Computed values

At the RPBE level, an ordered alloy with Cr substituting for 1 of 16 Ru atoms in ruthenium [P6$_{3}$/mmc] (P-6m2 Ru$_{15}$Cr cell, zero net charge, [0001] tensile loading, transverse and shear stresses relaxed) shows a tensile Cauchy stress σ at a strain of 1% of 4.98 GPa, a tensile Cauchy stress σ at a strain of 2.5% of 11.9 GPa, a tensile Cauchy stress σ at a strain of 5% of 21.9 GPa, a tensile Cauchy stress σ at a strain of 7.5% of 30.1 GPa, a tensile Cauchy stress σ at a strain of 10% of 35.2 GPa and a tensile Cauchy stress σ at a strain of 11.3% of 35.4 GPa.

At the RPBE level, an ordered alloy with Te substituting for 1 of 16 Cu atoms in copper [Fm-3m] (neutral Cu$_{15}$Te cell of space group Im-3m, uniaxial tension along [110], other stress components relaxed) shows a tensile Cauchy stress σ at a strain of 1% of 0.87 GPa, a tensile Cauchy stress σ at a strain of 2.5% of 1.90 GPa, a tensile Cauchy stress σ at a strain of 5% of 2.86 GPa, a tensile Cauchy stress σ at a strain of 6.2% of 3.08 GPa, a tensile Cauchy stress σ at a strain of 7.5% of 3.14 GPa and a tensile Cauchy stress σ at a strain of 8.8% of 3.07 GPa.